Computed values

Compound  Symmetry  System  Functional  Remark  Result
trigonal SrCaPCl  P3m1, No. 156  -  hybrid DFT (HSE06)  -  theoretical E_gap 2.7 eV
tetragonal RbMgBi  P4/nmm, No. 129  -2.25% biaxial strain in the (110) plane  hybrid DFT (HSE06)  without LO-TO splitting  highest phonon wavenumber at q = 0 (without LO–TO splitting) 250 cm-1
CsRb2TeF  P4/mmm  -  DFT-PBEsol  -  Debye temperature from elastic constants 166.3 K
tetragonal Ta2PdSb3  P-4m2, No. 115  on the lattice of Zr2PdSb3  hybrid DFT (HSE06)  -  theoretical E_gap 0.0 eV
wolframite-type ScTaO4  P2/c, No. 13  -1% uniaxial strain along [100]  r2SCAN+D3(BJ)  -  softest optical mode frequency at q = 0 (negative if unstable) 117.1 cm-1; mean high-frequency relative permittivity 4.664; directionally averaged long-wavelength refractive index 2.160
LuScTe  P4/nmm  -  DFT (LDA)  -  DOS within ~0.2 eV of E_F 0.830 states/eV per atom
AlGa3S2Te4  P1  -  DFT (r2SCAN)  -  m_e* 0.32 m_0
hexagonal CoSiN2  P6_3/mmc, No. 194  -  DFT (r2SCAN)  -  heat of formation 0.2 eV/atom
cubic Cs2LiInCl6  Fm-3m, No. 225  -  HSE06+BSE  -  electron–hole binding energy of the lowest direct excitonic state 0.856 eV; real part of the complex refractive index at 589 nm with excitonic effects 1.897
NaCaLaH6  P3  -  DFT (r2SCAN)  doubtful  hole effective mass (harmonic mean over directions) 1.735 m_0
monoclinic Sn2TaSe4Te2  C2/m, No. 12  -  rVV10  -  mean atomic volume 28 Å3/atom
tetragonal Cs3Ag2I  P4/mmm, No. 123  -  DSH  -  theoretical E_gap 0.6 eV